1. Mo8NbTa (space group Cmmm, orthorhombic): r2SCAN+SOC D(E) averaged from about 0.4 eV below to about 0.4 eV above EF 0.477 states/eV per atom, alloy formation enthalpy from the I4/mmm parent compounds TaMo4 and NbMo4 0.278 meV/atom
2. Sr3AsBr3 (space group Pm-3m): PBEsol elastic modulus C44 13.33 GPa, Poisson's ratio (Voigt–Reuss–Hill average) 0.244, longitudinal acoustic velocity (polycrystalline average) 3.831 km s⁻¹, transverse wave speed cT in a polycrystalline solid 2.230 km s⁻¹, Debye temperature (elastic) 227.8 K
3. MoWN2 (space group P3m1, trigonal): HSE06 lowest zone-center optical phonon frequency (negative if imaginary) 103.3 cm-1
4. LiSe8 (space group P-1, triclinic): HISS calculated E_gap 0.00 eV
5. Ag4Mg2Sr5Ba (space group I4/mmm, tetragonal): r2SCAN D(E) averaged from about 0.4 eV below to about 0.4 eV above EF 0.769 states/eV per atom, maximum zone-centre phonon frequency ω_max of the modelled cell 163.2 cm-1, alloy formation enthalpy from the P4/mmm parent compounds Ba3MgAg2 and Sr3MgAg2 1.240 meV/atom
6. Cu3TaSeS2Te (space group Cm): PET-OMat-S (machine-learned potential) transverse wave speed cT in a polycrystalline solid 2.007 km s⁻¹, Debye temperature (elastic) 233.0 K
7. Rb2PtC2 (space group P-3m1): rMS-RPBEl formation enthalpy -0.06 eV/atom
8. Zr2Pt2GeSn (space group R3m, rhombohedral): r2SCAN formation enthalpy -1.13 eV/atom
9. Ni4ZnZr (space group F-43m, cubic), P = 2.5 GPa: r2SCAN (remark: without LO-TO splitting) highest optical phonon frequency at Γ 396 cm-1
10. Ba4MgSe5 (space group R-3m): HSE06 mean atomic volume 32.9 Å^3/atom
11. AlSc2YN4 (space group Cmmm, orthorhombic): v2-sregTM conduction-band effective mass 0.28 m0
12. In2Pd4La (space group I4/mmm, tetragonal): r2SCAN D(E) averaged from about 0.2 eV below to about 0.2 eV above EF 0.435 states/eV per atom
13. CdSiF6 (space group Fm-3m, cubic): r2SCAN+D4 (remark: doubtful) hole effective mass mh* harmonically averaged over directions 3.958 m0
14. MoTa2Si6 (space group C222, orthorhombic): PBEsol lowest zone-center optical phonon frequency (negative if imaginary) 128.0 cm-1, λ 0.316, average distance an electron travels between collisions at room temperature 7.552 nm
15. Zn4SSe2Te (space group Pmm2, orthorhombic), under +2.4% shear between [100] and [010]: Stillinger-Weber (force field) (remark: without LO-TO splitting) highest optical phonon frequency at Γ 428 cm-1
16. AgZnCaBa (space group Amm2, orthorhombic): r2SCAN mean atomic volume 31.6 Å^3/atom
17. GaInNa2H4 (space group Amm2, orthorhombic): GW (G₀W₀@r2SCAN) calculated E_gap 2.02 eV
18. Al2InAs3 (space group Imm2, orthorhombic), -3.6% biaxial strain in (001), no Poisson relaxation: HSE12 calculated direct gap Eg,dir 2.263 eV
19. SnMnCa (space group P4/nmm, tetragonal), at the lattice parameters of CaRhSn: v2-sregTM total magnetic moment per atom 1.31 μB/atom
20. Sc3LaS4 (space group Pm-3m, cubic), +0.75% isotropic strain within the (001) plane: HSE12 calculated E_gap 0.00 eV
21. Cu2EuSrAs2 (space group P-3m1, trigonal), at the lattice parameters of SrCaCu2As2: r2SCAN (remark: without LO-TO splitting) highest optical phonon frequency at Γ 217 cm-1
22. InCr4 (space group I4/m, tetragonal): MACE-MPA-0 (machine-learned potential) formation enthalpy 0.29 eV/atom
23. 1T-zirconium disulphide (space group P-3m1, trigonal): LDA mean atomic volume 21.0 Å^3/atom
24. Ni2PdPtSi2 (space group P4mm, tetragonal), ε_[001] = -1.6%, uniaxial: MACE-MPA-0 (machine-learned potential) strain energy 2.181 meV/atom, applied uniaxial stress (σ > 0 for tension) -3.390 GPa
25. zinc-blende cadmium(II) telluride, ε_[110] = +4.5%, uniaxial: r2SCAN strain energy 8.253 meV/atom, applied uniaxial stress (σ > 0 for tension) 1.655 GPa
26. TiZrGe (space group Ima2): HSE06 (remark: doubtful: it includes the strain energy of another functional's geometry) formation enthalpy -0.69 eV/atom
27. NiPt (space group R-3m, rhombohedral): HISS mean atomic volume 13.5 Å^3/atom
28. PdBaO3 (space group P63mc, hexagonal), ε_[11-20] = +1.2%, uniaxial: B3PW91 calculated direct gap Eg,dir 3.775 eV
29. SrBa2TeS2 (space group Cm, monoclinic): PBEsol (remark: doubtful: two programs disagree under PBEsol) conduction-band effective mass 0.39 m0
30. SrHgF4 (space group P4/mmm): r2SCAN strong optical absorption onset E_onset at 10 μm⁻¹ 4.400 eV, reflectance R at λ = 589 nm 6.164 %, n(589 nm) 1.661, k at 589 nm 0.000, n(193 nm) 1.653, k at 193 nm 0.396
31. MoZrSe3Te (space group P3m1, trigonal): BEEF-vdW D(E) averaged from about 0.2 eV below to about 0.2 eV above EF 0.416 states/eV per atom
32. Ti6IrBi (space group Pm-3): r2SCAN+SOC (remark: doubtful: it includes the strain energy of another functional's geometry) formation enthalpy -0.37 eV/atom